{"compound": "beta-Si3N4", "system": "V_N-Al_Si associate", "method": "r2SCAN", "transition level above valence band (+2/0) [eV]": 0.29, "transition level above valence band (0/-1) [eV]": 2.91, "transition level above valence band (-1/-2) [eV]": 3.40}
{"compound": "CaAl4S7", "space_group": "Pmn2_1", "system": "H_i", "method": "HSE06", "transition level above valence band (+1/-1) [eV]": 2.48, "transition level below conduction band (+1/-1) [eV]": 2.04}
{"compound": "Cu2BeSnSe4", "space_group": "I-4", "system": "Be_Cu, Wyckoff position 2c at (0, 0.5, 0.25)", "method": "HSE06", "transition level above valence band (+1/0) [eV]": 1.19, "transition level below conduction band (+1/0) [eV]": 0.01}
{"compound": "Cu2CdSiSeS3", "space_group": "Cm", "system": "N_S, 2a site at (0.89, 0, 0.74)", "method": "HSE06", "remark": "further charges may be stable", "transition level above valence band (0/-1) [eV]": 0.67, "transition level below conduction band (0/-1) [eV]": 1.42}